r2SCAN run on KAg2AsCl6 (R-3) (remark: doubtful) finished: hole mass (harmonic mean over directions) = 2.759 m_e
HSE06+D3 run on Cl (Cmce, No. 64), +2.25% uniaxial strain along [100] (remark: doubtful) finished: hole mass (harmonic mean over directions) = 6.095 m_e
rVV10 run on CH3N3O2Se (P-1, No. 2), +1.6% biaxial strain in the (010) plane finished: hole mass (harmonic mean over directions) = 3.748 m_e, energy relative to the unstrained cell = 0.453 meV/atom, mean in-plane stress, positive in tension = 0.362 GPa
r²SCAN+rVV10 run on C16H4Cl4N4 (P-1, No. 2), +1% biaxial strain in the (001) plane (remark: doubtful) finished: hole mass (harmonic mean over directions) = 1.362 m_e
PBEsol run on CaMgTi4O10 (Amm2, No. 38), +1% uniaxial strain along [001], other dimensions held finished: hole mass (harmonic mean over directions) = 2.194 m_e, energy relative to the unstrained cell = 0.501 meV/atom, uniaxial stress, positive in tension = 1.152 GPa
r²SCAN+rVV10 run on C14H6Mn2O6 (P-1, No. 2) (remark: doubtful) finished: hole mass (harmonic mean over directions) = 8.559 m_e
HLE16 run on Cs2K2HgSb2 (R-3m) finished: hole mass (harmonic mean over directions) = 1.850 m_e
PBEsol+U run on ordered Mg0.5Zn0.5GaAlO4 (Imm2, No. 44) (remark: doubtful) finished: hole mass (harmonic mean over directions) = 1.944 m_e